Simulation summary

With r2SCAN meta-GGA, we obtain for TiCuZnAl [F$\bar{4}$3m, #216] (on the lattice of TiPdZnAl) an e-ph coupling constant of 0.325 and a 300 K electron mean free path of 6.203 nm.
With r2SCAN meta-GGA, we obtain for TiSi2-type TiGe$_2$ an e-ph coupling constant of 0.294 and a 300 K electron mean free path of 11.46 nm.